Calculated properties

HSE06 predicts that InGa4AlP6 in C2 has a calculated max. energy gap near E$_F$ of 2.283 eV and a calculated highest occupied to lowest unoccupied eigenvalue gap of 2.283 eV.